formula, symmetry, system, method, result
rhombohedral NbBGe2, R3m, -, DFT (PBE), electronic density of states near the Fermi level (within about 0.2 eV) 0.335 states/eV per atom; average vF 6.495 10⁵ m/s
L12 AuAg3, -, -, WC, electronic density of states near the Fermi level (within about 0.2 eV) 0.263 states/eV per atom
orthorhombic PdAuSn8, C222, "(010) biaxial strain, ε = +1.6%", DFT (PBEsol), electronic density of states near the Fermi level (within about 0.2 eV) 0.381 states/eV per atom; ⟨σ∥⟩ (tension positive) 1.626 GPa
rhombohedral ordered PbSi1.5Ge2.5, R3m, -, r2SCAN+rVV10, electronic density of states near the Fermi level (within about 0.2 eV) 0.116 states/eV per atom
tetragonal CuGeO2, P4/nmm, -, DFT-LDA, electronic density of states near the Fermi level (within about 0.2 eV) 0.310 states/eV per atom
tetragonal aluminum, I41/amd, -, SCAN, electronic density of states near the Fermi level (within about 0.2 eV) 0.473 states/eV per atom; average vF 14.44 10⁵ m/s
orthorhombic ordered Hf1.5Zr0.5N, Amm2, at a pressure of 10 GPa, r2SCAN meta-GGA, electronic density of states near the Fermi level (within about 0.2 eV) 0.388 states/eV per atom
GaAl2As2Bi, P3m1, -, DFT (PBEsol), electronic density of states near the Fermi level (within about 0.2 eV) 0.048 states/eV per atom; G_VRH 30.14 GPa; aggregate Young's modulus Y (VRH) 77.06 GPa; C11 101.8 GPa; C12 39.33 GPa; C13 30.42 GPa
titanium nitride, -, -, revPBE, electronic density of states near the Fermi level (within about 0.2 eV) 0.433 states/eV per atom; average vF 6.932 10⁵ m/s
hexagonal RuPt, P-6m2, "(11-20) biaxial strain, ε = +1.5%", r2SCAN+SOC, electronic density of states near the Fermi level (within about 0.2 eV) 1.354 states/eV per atom; average vF 3.470 10⁵ m/s
1T-titanium diselenide, -, "(0001) plane strained biaxially by -2.4%, remaining dimensions unchanged", r2SCAN+rVV10, electronic density of states near the Fermi level (within about 0.2 eV) 0.236 states/eV per atom; average vF 4.103 10⁵ m/s; strain energy 13.90 meV per atom; ⟨σ∥⟩ (tension positive) -3.970 GPa
hexagonal molybdenum phosphide, P63/mmc, -, LAK, electronic density of states near the Fermi level (within about 0.2 eV) 0.398 states/eV per atom; average vF 6.307 10⁵ m/s